| Formula | System | Functional | Remark | Result |
|---|---|---|---|---|
| otherwise saturated H/Si(110) surface | reaction GeH3SiH3(g) → GeH2SiH3* + H* (dissociative adsorption) at two bonded surface atoms (bare Si and bare Si), 1.25 nm² surface cell | r2SCAN+rVV10 | - | length of the new Ge-Si bond in the product 2.40 Å; length of the new H-Si bond in the product 1.50 Å |
| Si₀.₅Ge₀.₅(100)-(2×1):Cl (1 Cl per dimer atom) | reaction GeH4 → GeH3* + H*, 1.22 nm² surface unit cell | r2SCAN+rVV10 | one random arrangement of the alloy | length of the new Ge-Si bond in the product 2.40 Å; length of the new H-Ge bond in the product 1.56 Å |
| Si(001)-(2×1) with spectator H adatoms and a single Sb atom in the closest equivalent top-layer site without a direct bond to the reaction site | reaction Ge2H6(g) → GeH3* + GeH3* (dissociative adsorption) at the two atoms of one dimer (bare Si and bare Si), Sb left uncapped by H, simulation cell 2.36 nm² in area | r2SCAN+rVV10 | - | length of the new Ge-Si bond in the product (shorter of two) 2.37 Å; length of the new Ge-Si bond in the product (longer of two) 2.38 Å |